Crystal & System & Functional & Remark & ⁶⁷Zn NQCC (C_Q) [MHz] \\
\hline
a-InGaZnO$_4$ model prepared by cooling at 270 K/ps & Zn atom (bonded to 4 O; 3.96 Å from the defect) at interstitial H (charge +1; as a hydroxyl; nearest metals Ga at 2.5 Å, Zn at 2.5 Å, Ga at 2.7 Å, Ga at 3.4 Å and In at 3.4 Å) & HSE06 on r2SCAN geometries & such values missed their lab check; a learned potential made the glass & -17.9 \\